When LaRuIn4 in Pmma, No. 51 is calculated with r²SCAN, the calculated Eg is 0.00 eV. We ran r²SCAN on Ti6PdN in P-1, No. 2 and found that its calculated Eg is 0.00 eV. We ran r²SCAN on Mg3Pt2Si2 in Pbcm, No. 57 and found that its calculated Eg is 0.00 eV. We ran HSE on Lu2Cu2O2SeS in P4mm and found that its calculated Eg is 2.35 eV. When TiRuIrIn in F-43m is calculated with r²SCAN, the calculated Eg is 0.00 eV. We ran HSE on Fe3Ni3P2 in C2 and found that its calculated Eg is 0.00 eV. We ran r2SCAN+rVV10 on LaZn2Sb2 in P-3m1 and found that its calculated Eg is 0.00 eV. When CaAg2F4 in Cmmm, No. 65 is calculated with HSE, the calculated Eg is 2.87 eV. When CaFe4B4 in P42/n, No. 86 is calculated with r²SCAN, the calculated Eg is 0.00 eV. We ran r²SCAN on V2Ni3Pd4 in C2/m and found that its calculated Eg is 0.00 eV. We ran HSE on langbeinite-type K2Zn2Be3F12 and found that its calculated Eg is 8.24 eV. When C4H12B10O4 in P-1, No. 2 is calculated with r2SCAN+rVV10, the calculated Eg is 4.94 eV. We ran HSE on RbSrUCl6 in P-31c and found that its calculated Eg is 3.30 eV. We ran HSE on Sr2LaNp3N8 in Cm and found that its calculated Eg is 1.74 eV. We ran r²SCAN on Ca3Au2Zn in Pnma, No. 62 and found that its calculated Eg is 0.00 eV. We ran HSE on Zn3Al24O40 in Cm, No. 8 and found that its calculated Eg is 0.00 eV. When Ba2GdTaO6 (barium gadolinium tantalate) in Fm-3m, No. 225 is calculated with HSE, the calculated Eg is 4.88 eV. When Nb2PtS5 in C2/m, No. 12 is calculated with HSE, the calculated Eg is 0.15 eV. When Ta2Nb5Sn in I4/mmm, No. 139 is calculated with r²SCAN, the calculated Eg is 0.00 eV. We ran HSE on BaCu3F9 in Amm2, No. 38 and found that its calculated Eg is 1.09 eV. When Bi6MgO4(PO4)4 in P-1, No. 2 is calculated with HSE, the calculated Eg is 4.75 eV. We ran HSE on Rb3TcF8 in P63mc, No. 186 and found that its calculated Eg is 3.92 eV. We ran HSE on NpHCl5 in C2/c, No. 15 and found that its calculated Eg is 3.10 eV. We ran HSE on RbKAl2Br8 in R-3, No. 148 and found that its calculated Eg is 5.63 eV.